First-principles data

formula; symmetry; system; functional; remark; result
CuLuO2; P63/mmc; -; r2SCAN; without LO-TO splitting; ω_max(Γ) 743 1/cm
Ga2HfZn; P4/mmm; in the unit cell of TiZnGa2; MS2; -; "DOS near EF (about ±0.2 eV) 0.224 states/eV per atom; average Fermi velocity 9.518 10⁵ m/s"
CSi2; I41/amd; -; r2SCAN; -; DOS near EF (about ±0.2 eV) 0.141 states/eV per atom
Heusler InNi2Zr; Fm-3m; -; PET-OMat-S (machine-learned potential); -; average volume per atom 15.7 Å³ per atom
wolframite-type nickel tungstate; -; -; PBEsol0; not the ground state; magnetic moment per atom 0.33 μ_B/atom
K2LiAlH6; Fm-3m; -; M06-2X; -; theoretical band gap Eg 5.87 eV
TlScF6; R-3; at 5 GPa; HSE06; without LO-TO splitting; ω_max(Γ) 595 1/cm
CuMo2Rh; I4/mmm; -; MACE-MPA-0 (machine-learned potential); -; average volume per atom 14.4 Å³ per atom
Ge2Ir; Pnnm; -; r2SCAN; -; "unit-cell edge length a 5.865 Å; b 6.041 Å; length of lattice vector c 2.902 Å; density ρ 10.90 g/cm^3; ⟨dNN⟩ 2.493 Å; average bond length from Ge to its 6 closest atoms 2.642 Å"
La2PSb; P4/mmm; in the unit cell of La2AsSb; HSE06; -; lowest zone-center optical phonon frequency (negative if imaginary) 56.82 1/cm
AuCuPd8; Cmmm; -; PET-OMAD-S (machine-learned potential); -; B0 191 GPa
Al5As6In2Sb; R3m; -; HISS; -; theoretical band gap Eg 0.60 eV
F6GeKLa; P3; -; HSE06; -; lowest zone-center optical phonon frequency (negative if imaginary) 43.33 1/cm
TaPt; P4/nmm; -; PBEsol+SOC; -; "DOS near EF (about ±0.2 eV) 0.475 states/eV per atom; average Fermi velocity 5.470 10⁵ m/s"
AlAs4In4P; I-4m2; -; HISS; -; theoretical band gap Eg 1.34 eV
LiNa3Se6Zr2; C2/m; -; GW (G0W0 from r2SCAN); -; theoretical band gap Eg 2.44 eV